DFT results

Task: estimate the r²SCAN+U result for the (10-11) surface plane of rhombohedral SrMnS2O8 (No. 148) (outermost layer O, subsurface a half-occupied layer of Mn and O).
Answer: calculated electronic band gap of the surface 4.81 eV

Task: estimate the r²SCAN result for the (100) surface of Zn3N2 (Ia-3) (ending in half a plane of Zn over half a plane of N, half a plane of N, half a plane of N, half a plane of Zn and 2 Zn).
Answer: calculated electronic band gap of the surface 0.12 eV

Q: What does r²SCAN+rVV10 give for the (012) surface of C20H22CdN8O6 (P-1) (ending in H (out of CH) over H (out of CNH), C (out of C2N), H (out of CH), H, N (out of O2NH), H, C (out of CH), C, H (out of CH), H, O2H (out of O2NH), H, C (out of CH), CN (out of C2N), CN (out of CNH), CO, C, NH, C (out of CH) and CdC2H2)?
A: The calculated electronic band gap of the surface is 2.12 eV.

Task: estimate the r²SCAN result for the (010) surface of SrRh2O4 (Pmmn) (ending in half a plane of Sr over 2 O).
Answer: calculated electronic band gap of the surface 0.00 eV

Task: estimate the r²SCAN result for the (110) surface plane of orthorhombic CuYO3 (No. 62) (outermost layer a half-occupied layer of O, subsurface a half-occupied layer of O and Y).
Answer: calculated electronic band gap of the surface 0.18 eV

Task: estimate the r²SCAN+U result for the (31-1) surface plane of monoclinic V3Sr2O8 (No. 12) (outermost layer O, subsurface O and V).
Answer: calculated electronic band gap of the surface 0.99 eV

Task: estimate the r²SCAN result for the (11-20) surface plane of rhombohedral IrBa4O6 (No. 167) (outermost layer 2 Ba, subsurface 2 O).
Answer: calculated electronic band gap of the surface 0.36 eV

Task: estimate the r²SCAN+rVV10 result for the (010) surface plane of orthorhombic Sn2Sr5P6 (No. 55) (outermost layer Sr, subsurface P).
Answer: calculated electronic band gap of the surface 0.54 eV

Task: estimate the r²SCAN+rVV10 result for the (331) surface plane of antifluorite disodium telluride (outermost layer Na, subsurface Te).
Answer: calculated electronic band gap of the surface 2.50 eV

Task: estimate the r²SCAN+U+rVV10 result for the (100) surface plane of orthorhombic CsFeCl4 (caesium tetrachloroferrate(III)) (No. 62) (outermost layer Cl, subsurface Cs).
Answer: calculated electronic band gap of the surface 2.64 eV

Q: What does r²SCAN+rVV10 give for the (100) surface plane of tetragonal SnZn2Se4 (No. 121) (outermost layer 2 Se, subsurface Zn2Sn)?
A: The calculated electronic band gap of the surface is 1.22 eV.

Task: estimate the r²SCAN+U result for the (10-11) surface plane of trigonal Co2CaF6 (No. 162) (outermost layer F, subsurface F and Co).
Answer: calculated electronic band gap of the surface 3.75 eV

Q: What does r²SCAN+U give for the (010) surface of BaPr2NiO5 (Immm) (ending in 2 O over BaPr2NiO) (remark: 4f levels left out)?
A: The calculated electronic band gap of the surface is 2.57 eV.

Q: What does r²SCAN+U give for the (111) surface plane of fluorite-type cobalt difluoride (outermost layer F, subsurface Co)?
A: The calculated electronic band gap of the surface is 4.55 eV.

Task: estimate the r²SCAN+rVV10 result for the (101) surface plane of triclinic C3H4KN3OS3 (No. 2) (outermost layer NS3, subsurface C3H3N).
Answer: calculated electronic band gap of the surface 2.49 eV

Task: estimate the r²SCAN+U result for the (100) surface plane of monoclinic V2CrKO7 (No. 13) (outermost layer a half-occupied layer of K, subsurface O).
Answer: calculated electronic band gap of the surface 1.86 eV